Formula, Space group, Case, experiment, Functional, Remark, Result
NbIrGa, P-62m, -, -, r2SCAN meta-GGA, -, theoretical band gap 0.00 eV
YAg2Sn, Pmmn, -, -, r2SCAN meta-GGA, -, electron occupation of the 4d subshell per yttrium atom 2.1; occupied Y 4d band center relative to the Fermi level -2.16 eV; electron occupation of the 4d subshell per silver atom 9.8; occupied Ag 4d band center relative to the Fermi level -5.11 eV; electron occupation of the 5s subshell per tin atom 1.4; occupied Sn 5s band center relative to the Fermi level -7.85 eV
Sr2PdAu4Sn3, P-4m2, 119Sn Mössbauer spectrum, -, r2SCAN meta-GGA, -, average isomer shift relative to CaSnO3 or SnO2 1.88 mm/s
FrAmCl3, I4/mcm, -, -, r2SCAN+rVV10, -, average Bader volume of Fr 45.0 Å^3; average Bader volume of Am 22.8 Å^3; average Bader volume of Cl 35.1 Å^3
Fe2MnSb, Fm-3m, -, -, r2SCAN meta-GGA, -, formation energy per atom 0.17 eV atom⁻¹
RbAuNpS3, Cmcm, -, -, HSE06 hybrid DFT, -, theoretical band gap 1.93 eV
Na3YI6, C2, -, -, r2SCAN shifted to the HSE06 gap with spin–orbit coupling, -, static refractive index n(0) 1.92; high-frequency dielectric constant ε_∞ 3.68; n at 589 nm 1.98; birefringence in the long-wavelength limit 0.006; birefringence (λ = 589 nm) 0.008; Abbe value 20
Sc2Au8Al, Immm, -, -, r2SCAN meta-GGA, -, real permittivity ε′ at 633 nm -4.6; imaginary permittivity ε″ at 633 nm 21
C17H17N3O4, P1, -, -, r2SCAN+rVV10, -, m_e* (DOS) 7.0 m0; effective density of states in the conduction band at room temperature 4.6e+20 per cm³; E_CB2 − E_CB1 0.21 eV; effective hole mass 2.4 m0; hole density-of-states effective mass 2.3 m0; N_v at room temperature 8.8e+19 per cm³
Pd8SbSe2, C2/m, -, -, r2SCAN meta-GGA, -, Pd 4d partial density of states at the Fermi level per eV per Pd atom 0.34; Sb 5s partial density of states at the Fermi level per eV per Sb atom 0.098; Sb 5p partial density of states at the Fermi level per eV per Sb atom 0.34; Se 4p partial density of states at the Fermi level per eV per Se atom 0.48
CsK2CuO2, Pnnm, -, -, r2SCAN meta-GGA, -, electron effective mass m_e* along the b direction 0.58 m0; m_e* along a 1.1 m0; electron effective mass along the c axis 1.3 m0
FrNbCl6, C2/c, -, -, r2SCAN+rVV10, -, CBM effective mass 4.90 m0
ScTi2Se4, C2/m, -, -, r2SCAN meta-GGA, -, volume per atom 21.4 Å3/atom
SrLa2PtO6, P21/c, -, -, r2SCAN meta-GGA, -, theoretical band gap 2.60 eV
Ba2BiAlSe5, Cmc21, -, -, r2SCAN+rVV10 shifted to the HSE06 gap, -, "static refractive index n(0) 2.65; high-frequency dielectric constant ε_∞ 7.03; n at 589 nm 2.92; birefringence in the long-wavelength limit 0.095; birefringence (λ = 589 nm) 0.133; E_onset (direct absorption, α = 1/μm) 2.62 eV"
Mg5Rh2Pd, Pbam, -, -, r2SCAN meta-GGA, -, "plasma frequency ω_p 4.02 eV; Fermi-surface rms average of v_F 4.79 ×10⁵ m/s; ρλ 15.9 ×10⁻¹⁶ Ω m²; minimum plasma frequency 3.53 eV; ω_p,max 4.51 eV; ρλ product along the best axis 13.8 ×10⁻¹⁶ Ω m²"
SrAu2Al2, I4/mmm, -, -, r2SCAN meta-GGA, -, mean Bader charge on strontium atoms 1.42 e; mean Bader charge on gold atoms -1.80 e; mean Bader charge on aluminum atoms 1.09 e
BFO (BiFeO3), R-3, -, "BiFeO3 (perovskite, R3c): ordered moment = 3.7 μB (for Fe, neutron diffraction)", r2SCAN+U, -, maximum spin moment within an atomic sphere 4.01 μ_B
Au2CuAl, I-4m2, -, -, r2SCAN meta-GGA, -, density of states at the Fermi level 0.23 per eV per atom
La3AsTe6, Cmc21, -, -, r2SCAN+rVV10 shifted to the HSE06 gap, -, "theoretical blueshift of the absorption onset from the bandgap 0.18 eV; E_onset (direct absorption, α = 10/μm) 1.74 eV; coefficient of direct absorption for 589 nm light 19 per μm; ideal solar cell efficiency η (thickness L = 0.5 μm, direct absorption) 27.2 %"
Mn2CoPd, P4/mmm, -, -, r2SCAN meta-GGA, -, net spin moment 2.31 μ_B/atom
Hf4Ni2Ga5, P2/m, -, -, r2SCAN meta-GGA, -, reflectivity for light of wavelength 450 nm 52 %; reflectivity for light of wavelength 550 nm 52 %; reflectivity for light of wavelength 633 nm 52 %; reflectivity for light of wavelength 650 nm 53 %
CuRuO4, Pnc2, -, -, r2SCAN+U, -, ρλ product along the least favorable axis 146 ×10⁻¹⁶ Ω m²
FrVBr3, P63/mmc, -, -, r2SCAN+U+rVV10, -, volume per atom 31.8 Å3/atom
Ba3Ga2Al4, C2/m, -, -, r2SCAN meta-GGA, -, small-sphere absorption in water over the 400–700 nm range 15 μm²/μm³; small-sphere absorption in water over the 700–1350 nm range 6.8 μm²/μm³
Sc4FeGa, P-1, -, -, r2SCAN meta-GGA, -, formation energy per atom -0.23 eV atom⁻¹
PrPtSn, Pnma, -, -, r2SCAN meta-GGA, "metallic, and in good metals electrons carry most of the heat", "κ_el at room temperature from the Wiedemann–Franz relation 14 W/(m·K); ratio of bulk modulus to shear modulus 2.39; speed of longitudinal sound waves 3.93 km/s; transverse sound velocity 2.04 km/s; mean sound velocity v_m 2.28 km/s; Θ_D 237 K; κ_ph,min 0.54 W/(m·K)"
C8H12Cl6N6O2Sn, P-1, -, -, r2SCAN+rVV10, -, "electron occupation of the 5s subshell per tin atom 1.0; tin 5s band centre (filled states only, valence band top at zero) -8.19 eV; electron occupation of the 5p subshell per tin atom 1.1; tin 5p band centre (filled states only, valence band top at zero) -3.43 eV; electron occupation of the 2p subshell per carbon atom 2.3; carbon 2p band centre (filled states only, valence band top at zero) -5.57 eV"
NaNpSn2I8, P2/m, -, -, r2SCAN+U, -, nearest-neighbour Sn–I distance 3.07 angstrom; nearest-neighbour Np–I distance 3.13 angstrom; nearest-neighbour Na–I distance 3.18 angstrom
antimony(III) fluoride (SbF3), Ama2, -, "cohesive energy = 3.66 eV per atom (heats of formation), density = 4.379 g/cm³ (orthorhombic, 294 K), formation enthalpy = -217.2 kcal/mol (298 K)", r2SCAN+rVV10, -, energy above the ground-state hull 0.0 meV/atom; cohesive energy per atom 3.87 eV atom⁻¹; crystallographic density D_x 4.78 g/cm^3; energy of formation including the spin-orbit interaction -2.498 eV atom⁻¹
HfCrFe, Imma, -, -, r2SCAN meta-GGA, -, mean Bader charge on hafnium atoms 1.24 e; mean Bader charge on chromium atoms -0.30 e; mean Bader charge on iron atoms -0.94 e
Y2Zn16Al, R3m, -, -, r2SCAN meta-GGA, -, shortest Zn–Zn distance 2.52 angstrom; nearest-neighbour Zn–Al distance 2.57 angstrom; nearest-neighbour Y–Zn distance 3.03 angstrom; nearest-neighbour Y–Al distance 3.09 angstrom